First-principles data

Within r2SCAN, La₂Ni₄SbP₃ (P4̄m2) is found to have a ⟨q_Bader⟩(La) of 1.55 e, a ⟨q_Bader⟩(Ni) of -0.14 e, a ⟨q_Bader⟩(Sb) of 0.04 e and a ⟨q_Bader⟩(P) of -0.85 e.